Task: estimate the SevenNet-l3i5 (machine-learned potential) result for GeSn9 in R3m (-1.5% biaxial strain in the (0001) plane).
Answer: V/N 35 Å³ per atom

Task: estimate the DFT-PBEsol result for dihafnium sulfide (Hf2S) in P6_3/mmc, hexagonal ((0001) in-plane biaxial strain of -1.5%) (remark: without LO-TO splitting).
Answer: top zone-centre optical mode 327 1/cm

Q: What does HSEsol give for CsLiMnTe2 in I-4m2 (remark: not the ground state)?
A: The calculated electronic band gap is 2.0 eV.

Task: estimate the mBEEF result for Cd2PbS2Te in Imm2.
Answer: formation energy -0.6 eV atom⁻¹

Task: estimate the DFT-PBEsol result for AlGaAsSb in Cc, monoclinic.
Answer: conduction-band effective mass 0.06 m₀

Q: What does MACE-MPA-0 (machine-learned potential) give for rhombohedral lanthanum iron oxide in R-3c, rhombohedral ((0001) in-plane biaxial strain of +2.4%)?
A: The strain energy is 15.11 meV per atom and the average in-plane stress (tensile positive) is 7.754 GPa.

Q: What does r2SCAN+D3(BJ) give for Bi2STeCl2 in P3m1 (+2% uniaxial strain along [0001])?
A: The calculated smallest direct gap is 1.335 eV.

Q: What does DFT-PBEsol give for magnesium selenide (MgSe) in Pmmn, orthorhombic (remark: without LO-TO splitting)?
A: The top zone-centre optical mode is 333 1/cm.

Q: What does rigid-ion Morse (force field) give for Ba2SiGeO6 in P2_1, monoclinic?
A: The bulk modulus is 37 GPa.

Q: What does DFT-r2SCAN give for wurtzite-stannite Cu2CdSiSe4 ([100]–[001] shear strain: +4.5%)?
A: The strain energy is 3.203 meV per atom and the shearing stress (τ) is 1.014 GPa.

Q: What does HSE06+BSE give for ZrSiO4 in Pnc2 (on the lattice of TiSiO4)?
A: The binding energy E_bind of the lowest momentum-direct exciton is 0.675 eV, the first bright exciton energy E_X is 5.566 eV and the refractive index n at 589 nm with electron-hole interaction is 2.044.
In the lab, unstrained ZrSiO4 (zircon, I41/amd) shows a refractive index of 1.92 (at 589 nm, 293 K).

Task: estimate the PET-OMat-S+D3(BJ) (machine-learned potential) result for CrSiTe3 in R-3 (+1.6% uniaxial strain along [1-100]).
Answer: strain energy 1.583 meV per atom and σ (uniaxial, tension positive) 1.265 GPa

Q: What does Stillinger-Weber (force field) give for Cd2Zn3S3Se2 in Imm2, orthorhombic ((010) in-plane biaxial strain of +1%)?
A: The V/N is 23 Å³ per atom.

Q: What does DFT-r2SCAN give for Na2CoO2 in R-3m, rhombohedral?
A: The largest local spin magnetic moment μ_spin is 2.884 μ_B.

Q: What does DFT-r2SCAN give for NaGaGeSe2S2 in C2, monoclinic?
A: The static dielectric constant κ is 8.

Task: estimate the DFT-PBEsol result for TiCr3N4 in Pm-3m, cubic (remark: not the ground state; doubtful: the cell and its end members may not have kept one structure).
Answer: energy of mixing ΔE_mix (reference states: TiN and CrN, both in space group Fm-3m) -22.79 meV per atom